| Formula | System | Functional | Remark | Result |
|---|---|---|---|---|
| gas-phase reaction HfCl3(OSiH3) → HfCl3 + OSiH3 | - | a collision-limit estimate on PBE0-D3(BJ) | not checked against measurements | log10 of an upper bound on the high-pressure rate constant in s⁻¹ (200 °C) -43.5; log10 of an upper bound on the high-pressure rate constant in s⁻¹ (300 °C) -32.7; log10 of an upper bound on the high-pressure rate constant in s⁻¹ (400 °C) -25.0 |
| gas-phase dissociation GeCl(NMe2)⁻ → GeCl⁻ + NMe2 | - | ωB97M-V//ωB97X-D3(BJ) | not checked against measurements | dissociation energy at 0 K 2.60 eV |
| theta-aluminium oxide | nitrogen on the oxygen site (N_O), charge 0, spin 1/2, on the O site with 3 Al at a mean 1.79 Å, about Cs symmetry, nucleus: O with 3 Al at 1.76 to 1.88 Å, 2.61 Å from the atom with the most spin | r2SCAN on HSE06 geometries | - | quadrupole coupling eQVzz/h of ¹⁷O 2.89 MHz; net spin on the atom (in its Voronoi cell) 0.061 electrons |
| an isolated pair of neutral Ti atoms | lowest electronic state found, relative to the separate atoms | scalar-relativistic PBE0 | not checked against measurements | interaction energy (1.1 Å apart) 38.48 eV; interaction energy (1.2 Å apart) 22.54 eV; interaction energy (1.3 Å apart) 12.41 eV; interaction energy (1.4 Å apart) 6.159 eV; interaction energy (1.5 Å apart) 2.533 eV; interaction energy (1.6 Å apart) 0.377 eV |